Computed values

Compound	Space group	Method	Result
CsTl3Br6	P21/c	r²SCAN+rVV10	energy above hull 47 meV/atom; cohesive energy 2.69 eV/atom; density 5.59 g/cm³; formation energy with spin-orbit coupling -0.978 eV/atom
Cs2NpO2Br4	C2/m	r²SCAN+U	electrons per atom (filled shells, O 2p) 4.2; band centre from the valence band top (filled shells, O 2p) -3.24 eV; electrons per atom (filled shells, Br 4p) 5.5; band centre from the valence band top (filled shells, Br 4p) -0.99 eV